PtPdSi2 in P21/m, neutral Si vacancy (site 1 of 2), 32-atom cell; DFT-PBEsol; mean outward shift of the defect site's first shell of neighbours -0.009 Å; largest shift of a host atom 0.150 Å
SnSi7 in Pmm2, neutral Si vacancy (site 3 of 5), 32-atom cell; DFT-PBE; mean outward shift of the defect site's first shell of neighbours -0.032 Å; largest shift of a host atom 0.115 Å